DFT results

According to GGA-PBEsol, Hf$_4$Nb$_4$ZnIn (Cmmm, no. 65) has a mass density of 11.03 g/cm^3, an average nearest-neighbor distance of 2.881 Å, a lattice constant a of 4.741 Å, a b-axis length of 16.96 Å, a unit-cell parameter c of 4.739 Å and a mean interatomic distance between indium and its 14 nearest neighbouring atoms of 3.147 Å.
According to r²SCAN, Cd$_2$Zn$_4$S$_2$TeSe$_3$ (C2, no. 5) has a mass density of 5.172 g/cm^3, an average nearest-neighbor distance of 2.463 Å, a lattice constant a of 5.791 Å, a b-axis length of 17.53 Å, a unit-cell parameter c of 5.789 Å and a conventional unit-cell parameter β of 90.41 degrees.
According to r²SCAN, Hf$_2$Ti$_2$Al$_3$ (P6/mmm, no. 191) has a mass density of 7.101 g/cm^3, an average nearest-neighbor distance of 2.705 Å, a lattice constant a of 5.234 Å, a unit-cell parameter c of 5.260 Å and an average of the 15 shortest interatomic distances from the Ti site of 3.127 Å.
At the HSE level, LiCdAlS$_3$ (Cm, no. 8) shows a mass density of 3.125 g/cm^3, an average nearest-neighbor distance of 2.311 Å, a lattice constant a of 13.08 Å, a b-axis length of 3.849 Å, a unit-cell parameter c of 5.678 Å and a conventional unit-cell parameter β of 115.6 degrees.